[rev-vdW-DF2] the reaction Ti(N(CH3)2)3* → Ti(N(CH3)2)2* + N(CH3)2* on N/Ti-terminated TiN(100): breaking Ti-N bond distance at the TS = 3.43 Å, ν_imag of the transition state (magnitude, slab frozen) = 150 cm-1, q_Bader(ads) at the TS = -0.33 e, zero-point energy contribution to the forward activation barrier = -0.06 eV